r²SCAN+rVV10 predicts that LaBiZnO4 in C222_1, no. 20 (spin-unpolarized) has a crystal density of 7.87 g/cm3 and an atomization energy per atom of 5.04 eV per atom. r²SCAN+rVV10 predicts that Mn3P2 in P4_2/nmc, no. 137 has a crystal density of 4.17 g/cm3 and an atomization energy per atom of 4.00 eV per atom. When Mn3P2 (phase not stated) is measured, the density is 5.12 g/cm³ (291 K). r²SCAN gives AgMgF4 in Cc, no. 9 a crystal density of 4.58 g/cm3 and an atomization energy per atom of 3.87 eV per atom. r²SCAN predicts that TiGe3N5 in P3m1, no. 156 has a crystal density of 5.39 g/cm3, an E_hull (compound itself excluded from the hull) of 77 meV per atom, an atomization energy per atom of 4.96 eV per atom and a D(E_F) of 0.08 per eV per atom. rev-vdW-DF2 gives BiTaCl8 in Pnma a crystal density of 3.76 g/cm3 and an E_hull (compound itself excluded from the hull) of 55 meV per atom. r²SCAN+U gives Mn3O4F2 in P4_2/mnm, no. 136 a crystal density of 4.71 g/cm3 and a D(E_F) of 0.121 per eV per atom. r²SCAN gives ZnIn2As2Te in Imm2 a crystal density of 5.55 g/cm3 and an E_hull (compound itself excluded from the hull) of 12 meV per atom. r²SCAN+rVV10 predicts that Au2Sn2O3 in I2_13, no. 199 has a crystal density of 8.14 g/cm3, an E_hull (compound itself excluded from the hull) of 605 meV per atom, an atomization energy per atom of 3.97 eV per atom and a D(E_F) of 0.17 per eV per atom.